When Sc(cyclo[C(CH2)CHCHCHCH])(MeCp)2 adsorbed on Sc/Si-terminated ScSi(010) (axes c < a < b) is calculated with rev-vdW-DF2 (remark: an adsorbate's ring lies on the surface, and has nearly left its metal), the shortest bond from adsorbate Sc to surface Si is 2.93 Å, the shortest bond from adsorbate Sc to surface Sc is 3.29 Å, the shortest bond from adsorbate C to surface Sc is 2.32 Å, the shortest bond from adsorbate H to surface Sc is 2.16 Å, the longest Sc-C bond length within the adsorbate is 2.73 Å and the Sc-H bond length within the adsorbate is 2.28 Å.